First-principles data

Crystal, Symmetry, Functional, Formation energy per atom [eV atom⁻¹]
PdAuIn, I4mm, PET-OMAD-S (machine-learned potential), -0.3